DFT results

Oxygen-site selenium in cubic yttrium oxide in Ia3̄, cubic (chemical potentials referenced to the elemental phases) was studied in rev-vdW-DF2 with HSE06 band edges (remark: not checked against measurements), where its formation energy with Fermi level in mid gap equals 5.13 eV and its most stable charge with Fermi level in mid gap equals 0.00 e.

Tin-site boron in romarchite (tin monoxide) (chemical potentials referenced to the elemental phases) was studied in r2SCAN+rVV10 with HSE06 band edges (remark: an unsure finite-size correction; not checked against measurements), where its formation energy with Fermi level in mid gap equals -0.31 eV and its most stable charge with Fermi level in mid gap equals 1 e.

Boron-site tantalum in c-boron nitride (chemical potentials referenced to the elemental phases) was studied in r2SCAN with HSE06 band edges (remark: not converged with the cell's size; not checked against measurements), where its formation energy with Fermi level in mid gap equals 10.43 eV and its most stable charge with Fermi level in mid gap equals 1 e.

Within HSE06, the nitrogen interstitial in rutile (titanium dioxide) (chemical potentials referenced to the elemental phases) (remark: a lower state may be missing; not checked against measurements) is found to have a formation energy with Fermi level in mid gap of 3.18 eV, a most stable charge with Fermi level in mid gap of 3 e, a formation energy with Fermi level at valence band top (charge +3) of -1.93 eV, a formation energy with Fermi level at valence band top (charge -1) of 6.76 eV and a formation energy with Fermi level at valence band top (charge -3) of 12.39 eV.

Ti on Zr's site in ZrO2 in Pca21 (with the pure elements as reservoirs) was studied in r2SCAN with HSE06 band edges (remark: not checked against measurements), where its formation energy with Fermi level in mid gap equals 1.76 eV and its most stable charge with Fermi level in mid gap equals 0.00 e.

Within HSE06, gallium-site copper in gallium arsenide (GaAs) (chemical potentials referenced to the elemental phases) (remark: not checked against measurements) is found to have a formation energy with Fermi level in mid gap of 1.69 eV, a most stable charge with Fermi level in mid gap of -2 e, a formation energy with Fermi level at valence band top (charge 0) of 2.23 eV, a formation energy with Fermi level at valence band top (charge -1) of 2.43 eV and a formation energy with Fermi level at valence band top (charge -2) of 3.05 eV.

Si on Y's site in YAG (Y3Al5O12) in Ia-3d (with the pure elements as reservoirs) was studied in HSE06 (remark: a hybrid suits this metal reservoir poorly; not checked against measurements), where its formation energy with Fermi level in mid gap equals 5.86 eV, its most stable charge with Fermi level in mid gap equals 1 e, its formation energy with Fermi level at valence band top (charge +1) equals 2.71 eV and its formation energy with Fermi level at valence band top (charge -1) equals 12.01 eV.

Within rev-vdW-DF2 with HSE06 band edges, gallium-site zinc in gallium phosphide (GaP) (chemical potentials referenced to the elemental phases) (remark: not checked against measurements) is found to have a formation energy with Fermi level in mid gap of 0.21 eV and a most stable charge with Fermi level in mid gap of -1 e.

Ge on Zn's site in ZnTe in F-43m (with the pure elements as reservoirs) was studied in HSE06 (remark: not checked against measurements), where its formation energy with Fermi level in mid gap equals 2.29 eV, its most stable charge with Fermi level in mid gap equals 0.00 e, its formation energy with Fermi level at valence band top (charge +2) equals 0.91 eV, its formation energy with Fermi level at valence band top (charge +1) equals 1.43 eV, its formation energy with Fermi level at valence band top (charge 0) equals 2.29 eV and its formation energy with Fermi level at valence band top (charge -2) equals 6.93 eV.

Hafnium-site boron in hafnium oxide (HfO₂) in P4₂/nmc, tetragonal (chemical potentials referenced to the elemental phases) was studied in r2SCAN with HSE06 band edges (remark: not checked against measurements), where its formation energy with Fermi level in mid gap equals 5.61 eV and its most stable charge with Fermi level in mid gap equals -1 e.

Magnesium-site barium in normal spinel magnesium aluminate (chemical potentials referenced to the elemental phases) was studied in rev-vdW-DF2 with HSE06 band edges (remark: not converged with the cell's size; not checked against measurements), where its formation energy with Fermi level in mid gap equals 4.11 eV and its most stable charge with Fermi level in mid gap equals 0.00 e.

Selenium-site fluorine in zinc selenide (ZnSe) (chemical potentials referenced to the elemental phases) was studied in r2SCAN with HSE06 band edges (remark: not checked against measurements), where its formation energy with Fermi level in mid gap equals -1.11 eV and its most stable charge with Fermi level in mid gap equals 1 e.